SiB₄O₈ (space group C2), temperature: 300; r2SCAN; r2SCAN Boltzmann-transport lattice thermal conductivity κl along the best-conducting direction at 300 K 73.59 W/(m·K); average lattice thermal conductivity κL at 300 K without isotope scattering (Boltzmann transport equation, r2SCAN) 56.51 W/(m·K); four-phonon scattering fraction for heat-carrying modes at 300 K from the Boltzmann transport equation with r2SCAN 5.7 %; phonon mean free path at 50% cumulative lattice thermal conductivity at 300 K (BTE, r2SCAN) 185.6 nm; BTE-calculated LTC along the a axis at 300 K using r2SCAN 72.29 W/(m·K); κph(300 K) parallel to b from the Peierls–Boltzmann equation at the r²SCAN level 49.75 W/(m·K)
AlSi₄C₄N (space group R3m), temperature: 300; r2SCAN; r2SCAN Boltzmann-transport lattice thermal conductivity κl along the best-conducting direction at 300 K 332.36 W/(m·K); average lattice thermal conductivity κL at 300 K without isotope scattering (Boltzmann transport equation, r2SCAN) 305.40 W/(m·K); four-phonon scattering fraction for heat-carrying modes at 300 K from the Boltzmann transport equation with r2SCAN 1.3 %; phonon mean free path at 50% cumulative lattice thermal conductivity at 300 K (BTE, r2SCAN) 488.1 nm; BTE-calculated LTC along the a axis at 300 K using r2SCAN 332.36 W/(m·K); κph(300 K) parallel to b from the Peierls–Boltzmann equation at the r²SCAN level 332.36 W/(m·K)
chalcopyrite CdGeAs₂, temperature: 300; r2SCAN; r2SCAN Boltzmann-transport lattice thermal conductivity κl along the best-conducting direction at 300 K 7.36 W/(m·K); average lattice thermal conductivity κL at 300 K without isotope scattering (Boltzmann transport equation, r2SCAN) 7.38 W/(m·K); proportion of the scattering of heat-conducting phonons due to four-phonon processes at 300 K with the r²SCAN meta-GGA 13 %; phonon mean free path at 50% cumulative lattice thermal conductivity at 300 K (BTE, r2SCAN) 244.8 nm; BTE-calculated LTC along the a axis at 300 K using r2SCAN 7.27 W/(m·K); κph(300 K) parallel to b from the Peierls–Boltzmann equation at the r²SCAN level 7.27 W/(m·K); vs measured: thermal conductivity = 4.18 W/(m K) (single crystal, in the basal plane)
Al₄Ga₂O₉ (space group P3̄c1); r2SCAN; r2SCAN Boltzmann-transport lattice thermal conductivity κl along the best-conducting direction at 300 K 17.52 W/(m·K)
Ga₂ZnGeN₄ (space group Pmn2₁), temperature: 300, grain: 20; r2SCAN; r2SCAN Boltzmann-transport lattice thermal conductivity κl along the best-conducting direction at 300 K 93.85 W/(m·K); average lattice thermal conductivity κL at 300 K without isotope scattering (Boltzmann transport equation, r2SCAN) 98.41 W/(m·K); four-phonon scattering fraction for heat-carrying modes at 300 K from the Boltzmann transport equation with r2SCAN 3.6 %; phonon mean free path at 50% cumulative lattice thermal conductivity at 300 K (BTE, r2SCAN) 540.4 nm; BTE-calculated LTC along the a axis at 300 K using r2SCAN 88.61 W/(m·K); κph(300 K) parallel to b from the Peierls–Boltzmann equation at the r²SCAN level 88.19 W/(m·K)
BeGeN₂ (space group Pna2₁); r2SCAN+rVV10; r2SCAN Boltzmann-transport lattice thermal conductivity κl along the best-conducting direction at 300 K 73.23 W/(m·K)
Ir₂MgO₄ (space group Fd3̄m), temperature: 300; r2SCAN; r2SCAN Boltzmann-transport lattice thermal conductivity κl along the best-conducting direction at 300 K 34.74 W/(m·K); average lattice thermal conductivity κL at 300 K without isotope scattering (Boltzmann transport equation, r2SCAN) 35.06 W/(m·K); four-phonon scattering fraction for heat-carrying modes at 300 K from the Boltzmann transport equation with r2SCAN 3.0 %; phonon mean free path at 50% cumulative lattice thermal conductivity at 300 K (BTE, r2SCAN) 130.3 nm; BTE-calculated LTC along the a axis at 300 K using r2SCAN 34.74 W/(m·K); κph(300 K) parallel to b from the Peierls–Boltzmann equation at the r²SCAN level 34.74 W/(m·K)
MgSb2 (space group I4122), temperature: 300; r2SCAN+rVV10; r2SCAN Boltzmann-transport lattice thermal conductivity κl along the best-conducting direction at 300 K 4.25 W/(m·K); average lattice thermal conductivity κL at 300 K without isotope scattering (Boltzmann transport equation, r2SCAN) 3.53 W/(m·K); four-phonon scattering fraction for heat-carrying modes at 300 K from the Boltzmann transport equation with r2SCAN 11.2 %; phonon mean free path at 50% cumulative lattice thermal conductivity at 300 K (BTE, r2SCAN) 53.0 nm; BTE-calculated LTC along the a axis at 300 K using r2SCAN 3.11 W/(m·K); κph(300 K) parallel to b from the Peierls–Boltzmann equation at the r²SCAN level 3.11 W/(m·K)